Simulation summary

## LuVO3 (space group Pnma)
hybrid DFT (HSE06) results
computed band gap: 2.4 eV

## K₃InBr₄(100) slab (space group I4/mmm), 16.3 Å thick
DFT (LDA) results
computed band gap: 2.7 eV

## InGa₄P₂As₃ (space group I-4m2)
HISS results
computed band gap: 1.8 eV

## PdNi₅(10-10) slab (space group P-62m), 7.5 Å thick
DFT (r2SCAN) results
computed band gap: 0.0 eV

## Ga₃BNP₃ (space group Cm)
DFT (r2SCAN) results
computed band gap: 0.9 eV

## ScCr₅ (space group C2/m)
hybrid DFT (HSE06) results
computed band gap: 0.0 eV

## V₄Rh(001) slab (space group C2/m), 7.9 Å thick
HISS results
computed band gap: 0.0 eV

## Ga₃Al₃Sb₂PAs₃ (space group Cm)
B1WC results
computed band gap: 1.6 eV

## ZrTiN2 (space group I41/amd), (001) surface, 6.6 Å film
hybrid DFT (HSE06) results
computed band gap: 0.0 eV

## Ti₃Mo₂Pt(010) slab (space group Cmmm), 19.9 Å thick
r2SCAN+SOC results
computed band gap: 0.0 eV

## SbSe2 (space group C2/m), sheet, 2 layers
r2SCAN+D3(BJ) results
computed band gap: 1.2 eV

## K₂NaIrH₆ (space group Fm-3m)
hybrid DFT (HSE06) results
computed band gap: 3.9 eV

## RbSrSb (space group P4/nmm)
DD-RSH-CAM results
computed band gap: 2.1 eV

## Ti₆N₂O(10-10) slab (space group P-31m), 17.8 Å thick
HISS results
computed band gap: 0.0 eV

## AgZnInTe₃(010) slab (space group Cm), 6.7 Å thick
hybrid DFT (HSE06) results
computed band gap: 1.8 eV

## CdCoOS, (100)-oriented film, with a thickness of about 11 Å, orientation given in the ordered crystal's own axes
PBEsol+DMFT results
computed band gap: 0.0 eV